| formula | space group | case | theory | remark | result |
|---|---|---|---|---|---|
| CuAu-ordered GaAlAs2 | #115 | Ir_Al, ordered alloy | r2SCAN with HSE06 band edges | spin-orbit coupling matters here, and is left out; less sure for a partly filled d or f shell; a lower state may be missing | (+2/+1) thermodynamic transition level above the valence band edge 0.34 eV; (+2/+1) thermodynamic transition level below the conduction band edge 1.50 eV; (+1/0) thermodynamic transition level above the valence band edge 0.77 eV; (+1/0) thermodynamic transition level below the conduction band edge 1.08 eV; (0/−1) thermodynamic transition level above the valence band edge 1.04 eV; (0/−1) thermodynamic transition level below the conduction band edge 0.81 eV |
| pristine (0001) facet of Co | - | ordered monolayer of the thiol C2H6S (R-SH → RS* + ½ H2, R = ethyl), packing density 3.81 molecules/nm², 1 per supercell | optB88-vdW on rev-vdW-DF2 geometries | not checked against measurements | reaction energy per molecule relative to the uncoated surface and gas-phase molecules (negative = favorable) -1.78 eV |